MnH(CO)3⁻ formation through loss of neutral CO in DEA to gaseous MnH(CO)4 was studied in ωB97M-V//ωB97X-D3(BJ) (remark: not checked against measurements; the double hybrid and the other functionals disagree; spin-contaminated), where its reaction threshold energy from thermochemistry at 0 K equals -0.12 eV. Within a collision-limit estimate on r²SCAN-D4//PBE0-D3(BJ) with Lindemann falloff, the gas-phase reaction ZrCpCl3 → ZrCpCl2 + Cl (remark: not checked against measurements) is found to have a lg(k_upper / s⁻¹) at 300 °C, 100 Pa of N2 of -25.6. perovskite BaTiO3 with 1 Ca substituting for Ti and 1 O vacancy per 8 formula units (lowest-energy config. found, stress = 0, SG P1, pseudocubic a ≤ b ≤ c) was studied in DFT (PBEsol) (remark: the same calculation in r2SCAN+rVV10 missed its lab check; a lower form of the perovskite cell exists; functionals give different space groups; the cell is polar, so this may be a frozen ferroelectric's response), where its ω_soft (E ∥ a) equals 43 cm-1, its soft-mode frequency along the b axis equals 119 cm-1, its frequency of the c-polarised soft phonon equals 143 cm-1, its soft-mode fraction of the ionic dielectric constant along a equals 0.43, its ratio of the soft-mode dielectric strength to the ionic permittivity along b equals 0.11 and its soft-mode fraction of the ionic dielectric tensor component ε_ion,cc equals 0.12. gaseous Ta(NH2NH)Br4 was studied in ωB97X-D3(BJ), where its dipole moment μ equals 6.77 D. Within B3LYP-D4/C-PCM, the first intermediate in the aqueous cleavage of the Si-N bond of Si(SiH3)(NH2)2-NHSiH3 (a cluster model of silicon-rich nitride) by water (helped by H3PO4) (3 further explicit waters, etchant at 1 mol/L, associative path; at this point: adduct) is found to have an interatomic distance r(Si-N) for the bond to the departing group of 1.729 angstrom, a Si-O bond length (entering group) of 1.914 angstrom and an angle between the newly formed bond and the leaving-group bond of 89 degrees. a shorted capacitor of wurtzite Al0.67Sc0.33N (0001) on Pt(111) and under Al(111) (8 cation planes thick, ordered alloy with zigzag chains of the rarer cation, fcc Pt and fcc Al strained to fit the film, abrupt single-domain model, polarized toward the top interface) was studied in spin-polarized r²SCAN+rVV10 on geometries relaxed without spin (remark: the same calculation in HSE06 missed its lab check), where its Φn (P pointing away from the interface) equals 1.73 eV, its electron Schottky barrier height with polarization pointing toward the interface equals 1.02 eV, its p-type Schottky barrier with polarisation pointing away from the interface equals 1.38 eV and its hole injection barrier at the electrode to which the polarization points equals 2.08 eV. A substitutional Fe impurity at the Ti site in rocksalt titanium monocarbide was studied in DFT (PBEsol) (remark: not checked against measurements), where its isotropic elastic dipole (positive for lattice expansion) equals -6.2 eV. a vacuum-separated Hf0.5Zr0.5O2 (-101) slab containing 6 cation layers and constructed from the monoclinic structure (space group P21/c) (bare, with alternating planes of hafnium and zirconium) was studied in PBEsol on r²SCAN+rVV10 geometries (remark: not checked against measurements), where its E_surf (mean of both faces) equals 1.36 J/m2, its E − E(bulk monoclinic P21/c) equals 494.3 meV per cation and its absolute vacuum-level difference between the two surfaces equals 0.00 eV. The reaction In* + 3 iPrOH(g) → In vacancy holding 3 H + In(OiPr)3(g) at a top In atom (originally bonded to 5 O) on bare bixbyite In2O3(111) surface (1.78 nm² surface cell) was studied in r²SCAN+rVV10 (remark: this method missed its lab check on which materials etch), where its overall reaction energy, normalised to the number of atoms removed equals 1.34 eV. wurtzite GaN with Sc on 50% of the cation sites ((0001) film at 0% biaxial strain, one quasi-random Ga24Sc24N48 cell) was studied in r²SCAN+rVV10 (remark: not checked against measurements), where its squared thickness-mode coupling factor k_t² equals 26.8 %. Within HISS, V_O defect in amorphous InGaZnO4 with a low density of 5.53 g/cm³ (S5 (168-atom structural model)) (remark: a learned potential made the glass; not checked against measurements; corrected for the glass's own relaxation) is found to have a (+2/0) charge transition level below the conduction band minimum, between the most stable site of each charge state of 0.07 eV. The complex formed by substitutional Al and a lattice vacancy in diamond (carbon) (lowest-energy configuration for each charge state) was studied in r2SCAN meta-GGA, where its P_min (q = 0), lowest principal value of the elastic dipole tensor Pij (P > 0 for expansion) equals -7.8 eV, its median of the three elastic dipole tensor eigenvalues for the defect with charge 0 (positive when the crystal tends to expand) equals 20.6 eV and its highest principal component of the elastic dipole tensor, P_max (charge state 0, positive for expansion of the host) equals 27.3 eV. The reaction RuCp2 → C10H9Ru* + H* (by C-H scission, with the H going to the surface's N; RuCp2 = bis(cyclopentadienyl)ruthenium) at a full inhibitor layer of butanethiol (bound by BuSH → C4H9S* + ½ H2; 5.6 per nm²), less one molecule per cell, on clean TiN (100) facet (1.78 nm² slab cell, gas phase at 10 Pa) was studied in transition-state theory on optB88-vdW//r²SCAN+rVV10 (remark: not checked against measurements; a higher saddle may lie on the way; an unconfirmed saddle; other bonds change too; the product can fall back, so it assumes a further step that takes 1 s; the reference layer relaxed to a lower form; with estimated vibrations), where its log10 of the net rate per site in s⁻¹ at 150 °C, for this reaction in the absence of competing ones equals -39.8, its log10 of the net rate per site in s⁻¹ at 250 °C, for this reaction in the absence of competing ones equals -34.6 and its log10 of the net rate per site in s⁻¹ at 350 °C, for this reaction in the absence of competing ones equals -30.9. the Ir(CH3C(O)CC(CH3)O) fragment adsorbed on the (111) surface of iridium was studied in optB88-vdW//rev-vdW-DF2 (remark: the same calculation in rev-vdW-DF2 missed its lab check), where its E_form using solid Ir and CH4, H2O and H2 gases as references equals 5.67 eV. Within r²SCAN-D4/SMD//B3LYP-D4, Ge–Si bond cleavage in Ge(SiH3)(OH)2-SiH3 (a cluster model of SiGe) by NH2O⁻ in aqueous solution (3 added explicit waters, c(etchant) = 1 mol/L, along the associative path) (remark: this method missed its lab check) is found to have a Gibbs free energy of association of the separated reactants into the reactant complex at 25 °C of -11.8 kJ/mol, a Gibbs free energy difference ΔG at 25 °C of transition state 1 (Ge-O formation accompanied by H transfer) with respect to the sum of the isolated reactants of 3.3 kJ/mol, a free-energy difference at 25 °C (first intermediate, an adduct, minus separated reactants) of 1.0 kJ/mol, a free energy of the second transition state (Ge–Si bond breaking) relative to the isolated reactants at 25 °C of 77.3 kJ/mol, a relative free energy of the bond-cleaved second intermediate bearing a new group on its center (25 °C, sum of isolated reactants set to zero) of 66.6 kJ/mol and a Gibbs free energy of TS3 (H transfer) relative to the separated reactants at 25 °C of 59.6 kJ/mol. The complex formed by a substitutional Al impurity at the Si site and an O interstitial in beta-trisilicon tetranitride in #176 (charge +1, spin 1, about C1 symmetry, nucleus: Si with 4 N at 1.71 to 1.78 Å, 1.78 Å from the atom with the most spin) was studied in HSE06 hybrid DFT, where its N↑ − N↓ in the atom's Voronoi cell equals -0.001 electrons, its atomic s spin population ρs (PAW sphere) equals -0.003 electrons, its PAW-sphere p spin population of the atom equals -0.006 electrons and its integrated d spin density inside the atomic PAW sphere equals 0.004 electrons.